Simulation summary

When the gas-phase reaction AlH2F → AlF + H2 is calculated with ωB97M-V//PBE0-D3(BJ) (remark: not checked against measurements), the reaction enthalpy at 298 K is 51.3 kJ/mol. We ran CCSD(T)//PBE0-D3(BJ) on the gas-phase reaction InMe2(NEt2) → InHMe2 + EtN=CHMe (remark: not checked against measurements) and found that its reaction enthalpy at 298 K is 95.3 kJ/mol. When the gas-phase reaction InCp + H2O → In(OH) + CpH is calculated with ωB97M(2)//PBE0-D3(BJ) (remark: not checked against measurements), the reaction enthalpy at 298 K is 73.4 kJ/mol. When the gas-phase reaction SiI4 → SiI2 + I2 is calculated with CCSD(T)//PBE0-D3(BJ) (remark: not checked against measurements), the reaction enthalpy at 298 K is 277.8 kJ/mol. When the gas-phase reaction SiH3OCH3 → SiHOCH3 + H2 is calculated with PBE0-D3(BJ) (remark: not checked against measurements), the reaction enthalpy at 298 K is 187.8 kJ/mol and the reaction entropy at 298 K and 1 bar is 113 J/(mol K). We ran r²SCAN-D4//ωB97X-D3(BJ) on the gas-phase reaction CH3CH2OH + Si(CH3)(OSiH3)3 → CH4 + Si(OSiH3)3(OCH2CH3) (second reactant: a molecular model of a methyl; surface modeled: a low-k organosilicate) (remark: not checked against measurements) and found that its reaction enthalpy at 298 K is -115.8 kJ/mol. We ran ωB97M-V//ωB97X-D3(BJ) on the gas-phase insertion SiH2Cl2 + SiF2 → SiHCl2SiHF2 and found that its reaction enthalpy at 298 K is -97.8 kJ/mol, its Gibbs energy of reaction at 100 °C and 1 bar is -38.6 kJ/mol, its Gibbs energy of reaction at 200 °C and 1 bar is -22.0 kJ/mol, its Gibbs energy of reaction at 300 °C and 1 bar is -5.6 kJ/mol and its Gibbs energy of reaction at 400 °C and 1 bar is 10.8 kJ/mol. When the gas-phase reaction CH3CH2CH2CH3 → 2 C2H5 is calculated with r²SCAN-D4//PBE0-D3(BJ), the reaction enthalpy at 298 K is 326.5 kJ/mol. When the gas-phase reaction Zr(N(CH3)2)3Cp → Zr(N(CH3)2)2Cp + N(CH3)2 is calculated with r²SCAN-D4//PBE0-D3(BJ) (remark: not checked against measurements), the reaction enthalpy at 298 K is 324.0 kJ/mol. We ran r²SCAN-D4//ωB97X-D3(BJ) on the gas-phase reaction Mo(cyclo[CH2CHCHCHCHCHCH])(CO)2 + Si(OH)(NH2)3 → MoH(cyclo[CH2CHCHCHCHCHCH])(OSi(NH2)3)(CO)2 (second reactant: a molecular model of a silanol on nitride; surface modeled: silicon nitride) (remark: not checked against measurements) and found that its reaction enthalpy at 298 K is -58.2 kJ/mol. We ran rev-vdW-DF2//PBE0-D3(BJ) on the gas-phase reaction CH3CH(CH3)OH → CH3C(CH3)OH + H (remark: not checked against measurements) and found that its reaction enthalpy at 298 K is 378.4 kJ/mol. We ran ωB97M(2)//PBE0-D3(BJ) on the gas-phase reaction ZnI2 → Zn + I2 (remark: not checked against measurements) and found that its reaction enthalpy at 298 K is 281.0 kJ/mol. We ran ωB97M(2)//PBE0-D3(BJ) on the gas-phase reaction WOBr3 → WOBr2 + Br (remark: not checked against measurements; a ground state's spin is unsure) and found that its reaction enthalpy at 298 K is 309.9 kJ/mol. We ran ωB97M-V//PBE0-D3(BJ) on the gas-phase reaction AlH2Cl → AlCl + H2 (remark: not checked against measurements) and found that its reaction enthalpy at 298 K is 60.3 kJ/mol. When the gas-phase reaction SiFI3 → SiFI2 + I is calculated with rev-vdW-DF2//PBE0-D3(BJ), the reaction enthalpy at 298 K is 269.0 kJ/mol. When the gas-phase reaction CHCF → CCF + H is calculated with r²SCAN+rVV10//PBE0-D3(BJ), the reaction enthalpy at 298 K is 533.8 kJ/mol.